Calculated properties

With optB86b-vdW on r2SCAN geometries, we obtain for dissolved Zr in VN (P-6m2) (rich limits set by the pure elements or spontaneous vacancies, ignoring other compounds) (remark: the same calculation in r2SCAN missed its lab check; this route is in doubt) an activation energy for V-vacancy-mediated diffusion at equilibrium under V-rich conditions, referenced to the most stable site of 6.61 eV and an equilibrium E<sub>a</sub> for V-vacancy-assisted diffusion from the ground-state site, N-rich of 3.87 eV.